Simulation summary

With HSE06 on r2SCAN geometries, we obtain for an O atom (bonded to 1 In and 3 Ga; to 1 In and 2 Ga without the defect; 3.44 Å from the defect) at interstitial H (charge -1; as a hydroxyl; nearest metals Zn at 2.3 Å, Zn at 2.4 Å, In at 2.6 Å, Ga at 2.6 Å and Ga at 2.7 Å) in amorphous InGaZnO_x (In/Ga/Zn molar ratio 2/3/1) (remark: such values missed their lab check; a learned potential made the glass; metals trap two of the electrons, and in HSE06 such forms are almost never as stable as charge +1; includes a lasting rearrangement of the glass) a NQCC C_Q for ¹⁷O of -2.18 MHz.

Calculations on an O atom (bonded to 3 In and 1 Zn; 2.90 Å from the defect) at an O vacancy (charge 0; the missing O was bonded to 3 In; nearest metals In at 1.7 Å, In at 2.3 Å, In at 2.5 Å, In at 3.0 Å and In at 3.2 Å) in In-Zn-O in the amorphous phase (In:Zn at. ratio 2:1) with LAK on r2SCAN geometries (remark: such values missed their lab check; a learned potential made the glass; the structure isn't a minimum in HSE06) yield a NQCC C_Q for ¹⁷O of 2.84 MHz.

With HSE06 on r2SCAN geometries, we obtain for an O atom (bonded to 1 In and 2 Ga at 1.87 to 2.18 Å) in amorphous InGaZnO_x (In/Ga/Zn molar ratio 1/4/1) (non-defective cell, melt-quench realization 5) (remark: such values missed their lab check; a learned potential made the glass) a NQCC C_Q for ¹⁷O of 5.85 MHz.

Calculations on an O atom (bonded to 1 Ga and 3 Zn; 2.73 Å from the defect) at interstitial H (charge +1; as a hydroxyl; nearest metals Zn at 2.4 Å, Ga at 2.4 Å, In at 2.4 Å, Zn at 2.6 Å and In at 2.7 Å) in amorphous In-Ga-Zn oxide (In:Ga:Zn = 2:1:3) with r2SCAN (remark: such values missed their lab check; a learned potential made the glass; includes a lasting rearrangement of the glass) yield a NQCC C_Q for ¹⁷O of 2.45 MHz and an EFG asymmetry parameter η of 0.88.